Computed values

| Crystal | Symmetry | Case | Method | Result |
|---|---|---|---|---|
| ordered Sn0.1Ge0.1Si0.8 | R3m | ε_biax = +1.5% in the (0001) plane | PBE | lattice constant a 4.024 Å; lattice constant c 48.41 Å; density 3.054 g/cm³; mean distance to the nearest neighbour 2.401 Å; shortest distance from Sn to its first shell of neighbours 2.532 Å; longest distance from Sn to its first shell of neighbours 2.620 Å |
| ruthenium cobalt nickel silicide RuCoNiSi6 | P3m1 | ε_[11-20] = +1%, uniaxial | PBE | lattice constant a 3.855 Å; lattice constant c 9.585 Å; density 5.173 g/cm³; mean distance to the nearest neighbour 2.337 Å; shortest distance from Ru to its first shell of neighbours 2.398 Å; longest distance from Ru to its first shell of neighbours 2.511 Å |
| hafnium tin oxide HfSn3O8 | I-42m | under an applied pressure of 7.5 GPa | r²SCAN | lattice constant a 4.996 Å; lattice constant c 10.50 Å; density 8.396 g/cm³; mean distance to the nearest neighbour 2.006 Å; shortest distance from Sn to its first shell of neighbours 1.968 Å; longest distance from Sn to its first shell of neighbours 2.027 Å |
| calcium terbium manganese oxide Ca3TbMn4O12 | Pm | - | PBE+U | lattice constant a 5.339 Å; lattice constant b 7.577 Å; lattice constant c 5.458 Å; β of the conventional cell 90.20 ° |
| Cd7SeTe6 | R-3m | - | PBE | lattice constant a 4.276 Å; lattice constant c 74.22 Å; density 6.915 g/cm³; mean distance to the nearest neighbour 3.020 Å |
| lithium calcium phosphide LiCaP | P-62m | - | r²SCAN | lattice constant a 6.984 Å; lattice constant c 4.139 Å; density 2.222 g/cm³; mean distance to the nearest neighbour 2.763 Å |
| As2Ga5P2Sb | Cm | - | PBEsol | lattice constant a 13.27 Å; lattice constant b 4.002 Å; lattice constant c 9.790 Å; density 5.009 g/cm³; mean distance to the nearest neighbour 2.401 Å; β of the conventional cell 119.5 ° |
| platinum palladium nickel silicide Pt3Pd2Ni3Si4 | Pm | ε_[001] = +1.5%, uniaxial | PBE | lattice constant a 6.288 Å; lattice constant b 3.558 Å; lattice constant c 7.288 Å; density 11.06 g/cm³; mean distance to the nearest neighbour 2.354 Å; shortest distance from Si to its first shell of neighbours 2.220 Å |